Q: What does PBEsol give for Sc3RhCo2Ge3 [#38]?
A: The θ_D from elastic constants is 449.4 K.

Q: What does PET-MAD-S 1.6 (machine-learned potential) give for K2Sr2STe2 [#71]?
A: The θ_D from elastic constants is 183.9 K.

Task: estimate the PBEsol result for W3CrB4 [#44].
Answer: θ_D from elastic constants 611.8 K

Task: estimate the PBEsol result for La2Co2Ge2N [#12].
Answer: θ_D from elastic constants 327.7 K

Task: estimate the HSE06 result for Y3Zn [Cmmm].
Answer: θ_D from elastic constants 270.8 K

Q: What does PBEsol give for SrBaCaNSb [#47]?
A: The θ_D from elastic constants is 301.9 K.

Q: What does PBEsol give for MgCd4Se5 [#82]?
A: The θ_D from elastic constants is 189.6 K.

Q: What does r2SCAN give for Hf2O [Pnnm]?
A: The θ_D from elastic constants is 396.1 K.

Q: What does PET-OMat-S (machine-learned potential) give for Pd6Pt2Zn3Cd [#107]?
A: The θ_D from elastic constants is 275.8 K.

Q: What does PBEsol give for La3RuSn [P21/m]?
A: The θ_D from elastic constants is 165.0 K.

Q: What does PBEsol give for Ga3NAsSb [#8]?
A: The θ_D from elastic constants is 326.8 K.

Q: What does HSE06 give for BeZn3Se3S [#160]?
A: The θ_D from elastic constants is 330.4 K.